Simulation summary

compound; space group; method; result
Be4ON2; No. 227; HSE06; computed minimum direct band gap 3.35 eV
AuIn5Se8; No. 111; HSE06; "computed minimum direct band gap 0.97 eV; computed band gap with SOC 0.89 eV"
NaMg3SbO6; No. 5; r2SCAN; computed minimum direct band gap 3.47 eV
Cs2RbYH6; No. 225; HSE06; "computed minimum direct band gap 3.80 eV; computed band gap with SOC 3.79 eV"
SrYbBe4N4; No. 97; HSE06; "computed minimum direct band gap 1.64 eV; computed band gap with SOC 0.98 eV; density 5.22 g/cm3"
Na2ThBr4Cl2; P42/mnm; HSE06; computed minimum direct band gap 5.26 eV
Li2Cu2SiTe3Se; Pnma; HSE06; computed minimum direct band gap 1.79 eV
Ba2LaTaO6; No. 14; HSE06; "computed minimum direct band gap 5.21 eV; density 7.13 g/cm3; ΔE vs. competing phases -14 meV per atom"
ZnBeSe2; Pmn21; HSEsol; "computed minimum direct band gap 3.31 eV; computed band gap with SOC 3.24 eV; density 4.96 g/cm3; ΔE vs. competing phases 29 meV per atom"
HfTeO5; No. 2; r2SCAN; computed minimum direct band gap 3.25 eV
LuCuO2; R-3m; HSE06; "computed minimum direct band gap 4.08 eV; computed band gap with SOC 3.90 eV"
Tl2GeO3; No. 15; HSE06; "computed minimum direct band gap 2.64 eV; computed band gap with SOC 2.54 eV; density 7.11 g/cm3; ΔE vs. competing phases 30 meV per atom"
Si3CO4; No. 63; r2SCAN; computed minimum direct band gap 6.51 eV
ZnBe2Te3; No. 36; HSE06; computed minimum direct band gap 3.03 eV
InGaTe2; R3m; HSE06; "computed minimum direct band gap 0.94 eV; computed band gap with SOC 0.75 eV"
Rb2MgO2; P42/mbc; HSE06; "computed minimum direct band gap 2.61 eV; computed band gap with SOC 2.61 eV; density 2.82 g/cm3; ΔE vs. competing phases 100 meV per atom"
Y2Bi2O7; No. 20; HSE06; "computed minimum direct band gap 2.28 eV; computed band gap with SOC 2.28 eV"
IrAsTe; No. 198; HSE06; computed minimum direct band gap 2.00 eV
BeHfN2; P3m1; HSE06; "computed minimum direct band gap 3.90 eV; computed band gap with SOC 3.06 eV"
ScAl3N4; Amm2; HSE06; computed minimum direct band gap 4.37 eV
CsSb4O6I; No. 191; HSE06; "computed minimum direct band gap 3.78 eV; computed band gap with SOC 3.24 eV"
RhTaO4; No. 109; HSE06; "computed minimum direct band gap 2.77 eV; computed band gap with SOC 2.73 eV"
Cs3Li2GeAsP2; C222; HSE06; "computed minimum direct band gap 1.21 eV; computed band gap with SOC 1.13 eV"
Li3YIn2S6; No. 12; HSE06+D3; "computed minimum direct band gap 3.00 eV; computed band gap with SOC 2.88 eV; density 4.08 g/cm3; ΔE vs. competing phases 17 meV per atom"